Simulation summary

rev-vdW-DF2 predicts that the CHNH$_2$/Mo(111) adsorption system has a shortest bond from adsorbate C to surface Mo of 2.21 Å, a shortest bond from adsorbate N to surface Mo of 2.22 Å, a C-H bond length within the adsorbate of 1.10 Å, a C-N bond length within the adsorbate of 1.48 Å and a N-H bond length within the adsorbate of 1.03 Å.